Calculated properties

HISS gives N_O in low-density a-InGaZnO4 (4.75 g/cm³) (where the host O had bonds of 1.84 Å to Ga and 2.04 and 2.11 Å to In, Fermi level at the bottom of the conduction band, with respect to 1/2 N2 and 1/2 O2) (remark: a learned potential made the glass; not checked against measurements, and a related check on crystals missed; one site in one model) a defect formation energy, q = +1 of 6.97 eV and a defect formation energy, q = -1 of 3.84 eV.

DD-PBE0 gives O interstitial in amorphous In-Ga-Zn-O (In:Ga:Zn = 3:2:1) (site with a peroxide configuration at q = 0, one O bonded to two In (2.10, 2.12 Å), the other to Zn (2.18 Å) and In (2.21 Å), EF at the CBM, referenced to ½O2) (remark: a learned potential made the glass; not checked against measurements, and a related check on crystals missed; one site in one model) a defect formation energy, q = 0 of 0.80 eV and a defect formation energy, q = -2 of -1.57 eV.

r²SCAN predicts that one N atom replacing one O atom in amorphous In-Zn oxide (In:Zn atomic ratio 1:1) (former O site (originally 3 × Zn at 1.97/1.98/2.02 Å, 1 × In at 2.21 Å), EF at CB edge, vs. 1/2 N2 and 1/2 O2) (remark: a learned potential made the glass; not checked against measurements, and a related check on crystals missed; one site in one model) has a defect formation energy, q = +1 of 5.17 eV and a defect formation energy, q = -1 of 4.30 eV.

HSE predicts that O2 as a molecular interstitial in an amorphous oxide with cation composition In:Ga = 2:1 (at a site next to a void, relaxing in charge state 0 to triplet O2 with one O–In bond of 2.62 Å and the other O not bonded to any metal, Fermi level at the CBM, relative to O2 gas) (remark: a learned potential made the glass; not checked against measurements, and a related check on crystals missed; without dispersion; one site in one model) has a defect formation energy, q = 0 of 1.45 eV, a defect formation energy, q = -1 of 0.91 eV and a defect formation energy, q = -2 of 0.69 eV.

rev-vdW-DF2 gives MoN* on Mo(110) (remark: this method missed its lab check) a formation energy with Mo(s), NH3(g) and H2(g) as reference states of 0.13 eV.

optB88-vdW//rev-vdW-DF2 predicts that CCO* on Rh(111) (remark: the same calculation in rev-vdW-DF2 missed its lab check) has an E_form (ref. CH4(g), H2O(g), H2(g)) of 2.76 eV.

optB88-vdW//rev-vdW-DF2 gives EtCp adsorbed on Ru(10-15) (remark: the same calculation in rev-vdW-DF2 missed its lab check) a formation energy w.r.t. CH4(g) + H2(g) of 4.41 eV.

r²SCAN+rVV10//rev-vdW-DF2 gives BC on Si-terminated CoSi2(111) (remark: the same calculation in rev-vdW-DF2 missed its lab check) an E_form (ref. BH3(g), CH4(g), H2(g)) of 1.40 eV.

HISS gives interstitial hydrogen near the interface between amorphous Al2O3 and the underlying amorphous InGaZnO4 (2.2 Å from interface 2 in a-InGaZnO4, bonded to 1 O for q = +1 and to 1 In for q = -1, EF at the VBM of a-InGaZnO4, relative to H2 molecules) (remark: one site in one model; not checked against measurements) a formation energy (q = +1) of -3.84 eV and a formation energy (q = -1) of 4.20 eV.

DD-PBE0 gives N on O's site in amorphous In-Zn oxide (In:Zn = 1:2) (at an O site originally bonded to Zn at 1.96 Å, Zn at 2.03 Å, In at 2.06 Å, In at 2.46 Å, Fermi level at the conduction band minimum, against ½N2 and ½O2) (remark: a learned potential made the glass; not checked against measurements, and a related check on crystals missed; one site in one model) a defect formation energy, q = +1 of 5.32 eV and a defect formation energy, q = -1 of 3.61 eV.

r²SCAN+rVV10//rev-vdW-DF2 gives Hf(NH2)I2(ads) on HfN(100) with Hf/N termination (remark: the same calculation in rev-vdW-DF2 missed its lab check) an E_form using solid Hf and HI, NH3 and H2 gases as references of -6.68 eV.

HSE gives H interstitial in amorphous In-Ga-Zn-O (In:Ga:Zn = 1:2:1) (mean over 11 sites with 1 Ga + 1 Zn around the site, Fermi level at the conduction band minimum, against ½H2) (remark: a learned potential made the glass; not checked against measurements) an energy of formation at charge -1, taking only the hydride form for charge -1 of 0.98 eV.

optB88-vdW//rev-vdW-DF2 predicts that star-C4 adsorbed on Co/Si-terminated CoSi(100) (star-C4: three bare carbon atoms around a fourth) (remark: the same calculation in rev-vdW-DF2 missed its lab check) has a formation energy w.r.t. CH4(g) + H2(g) of 8.26 eV.

HSE gives V_O in a-In-Ga-Zn-O (In:Ga:Zn = 1:1:4) (mean over 4 sites with 1 In + 1 Ga + 2 Zn around the O site, Fermi level at the conduction band minimum, against ½O2) (remark: a learned potential made the glass; not checked against measurements) a defect formation energy, q = +2 of 3.18 eV.

RPBE//rev-vdW-DF2 predicts that SiCl2N(C(CH3)(NCH(CH3)2))(CH(CH3)2) adsorbed on Si-terminated NiSi2(111) (remark: the same calculation in rev-vdW-DF2 missed its lab check) has a formation energy relative to CH4(g), NH3(g), SiH4(g), HCl(g) and H2(g) of 7.60 eV.

r²SCAN gives fluorine interstitial (F_i) in amorphous Ga-Zn oxide with Ga:Zn = 1:1 (fluoride site at q = -1, F–Zn bond lengths 2.03 and 2.05 Å, Fermi level at the CBM, referenced to ½F2) (remark: a learned potential made the glass; not checked against measurements; one site in one model) a defect formation energy, q = -1 of -3.52 eV.